Computed values

crystal, space group, case, theory, lowest zone-centre optic mode frequency (negative when imaginary) [cm^-1]
alpha-AgGaO2, R-3m, +1% uniaxial strain along [11-20], DFT (r2SCAN), 80.91
Ba3In2As3P, C2, at 1 GPa, PET-OMat-S (machine-learned potential), 39.92
SrNiSi, P4/nmm, -0.5% biaxial strain in the (001) plane, DFT-PBEsol, 86.79
monoclinic SnGe3S8, C2/m, on the lattice of SnPt3S8, rVV10, 44.91